Computed values

When symmetric [1-210] tilt GB on the (10-15) plane in hcp Hf is calculated with DFT (PBEsol) (remark: not checked against measurements; may depend on the cell's size), the work of separation into two free surfaces is 3.20 J/m².

When a Zn atom (bonded to 4 O; 3.03 Å from the defect) at interstitial H (charge -1; as a hydroxyl; nearest metals Zn at 2.4 Å, Zn at 2.4 Å, Zn at 2.5 Å, Ga at 2.8 Å and In at 3.0 Å) in amorphous mixed oxide of indium, gallium and zinc in the atomic proportions 1:1:2 is calculated with LAK on r2SCAN geometries (remark: such values missed their lab check; a learned potential made the glass; it may ionize in a larger cell; metals trap two of the electrons, and in HSE06 such forms are almost never as stable as charge +1), the C_Q (e²qQ/h) of ⁶⁷Zn is -12.5 MHz.

We ran rev-vdW-DF2 on the reaction 31 NiCp2(g) + 6 Si2Cl6(g) + 49 H2(g) → Ni31Si12(s) + 62 CpH(g) + 36 HCl(g) (remark: this method missed its lab check, putting depositions too far uphill) and found that its electronic energy of reaction is -23.00 eV, its reaction free energy ΔG(T = 200 °C, pi = 1 bar for each gas) is -31.51 eV, its reaction free energy ΔG(T = 300 °C, pi = 1 bar for each gas) is -34.14 eV and its reaction free energy ΔG(T = 400 °C, pi = 1 bar for each gas) is -36.49 eV.

We ran B2GP-PLYP-D3(BJ)//ωB97X-D3(BJ) on the gas-phase electron-impact dissociative ionization Co(C2H4) + e⁻ → Co⁺ + C2H4 + 2e⁻ (remark: not checked against measurements; a ground state's spin is unsure) and found that its thermochemical reaction threshold ΔE(0 K) is 7.54 eV.

When Ge-substituted Al0.75Sc0.25N in the zinc blende structure, 6.25% of cation sites, charge-balanced by empty cation sites (2.08% of cation sites) (zero stress, one Al32Sc12Ge3N48 special quasirandom structure (SQS)) is calculated with HSE06 on r2SCAN+rVV10 geometries (remark: not checked against measurements), the ΔE vs. wurtzite (B4) is 103.8 meV per formula unit.

We ran optB88-vdW on rev-vdW-DF2 geometries on an ordered monolayer of the phosphonic acid C12H27O3P (R-PO(OH)2 → RPO3* + H2, R = dodecyl) on bare Mo(110) surface (molecular coverage 4.09 nm⁻², 2 per periodic cell) (remark: this kind of calculation missed its lab check; such changes were mostly too negative; noisy by about 0.05 eV) and found that its work function shift ΔΦ on coating is -1.52 eV.

We ran r2SCAN on r2SCAN+rVV10 geometries on a surface Si atom (bonded to O and 2 C, and to O of the adsorbate; 1.3 Å below the adsorbate-free surface's top heavy atom) beside reacted N2O (turned into CH3N2O (with CH3 from the slab, on Si)) on α-cristobalite SiO2(101) surface with 2.4 OSi(CH3)3 and 2.4 OH groups per nm² (surface coverage 0.61 nm⁻²) (remark: one of several forms of this termination; other products may be lower) and found that its atoms-in-molecules (AIM) charge on Si in the ground state is 2.99 e and its Bader charge on Si in the core-hole state, including the charge of the hole is 2.53 e.

We ran HSE06 ΔSCF on r2SCAN+rVV10 geometries on a surface Ga atom (bonded to 3 N, and to N of the adsorbate; level with the adsorbate-free surface's top heavy atom; Ga-N 1.92 to 1.95 Å, Ga-adsorbate N 2.02 Å; one of 2 alike) beside the adsorbed product of the step Hf(NMe2)4 → Hf(NMe2)3* + NMe2* on GaN(10-10) (clean surface) (surface coverage 1.01 nm⁻²) (remark: its lab check passed, but had no case like this; its calibration, in a metal, may not carry over; the product may have lower forms) and found that its BE(Ga 2p3/2) relative to E_vac of the surface prior to adsorption (single-line experimental calibration) is 1122.09 eV.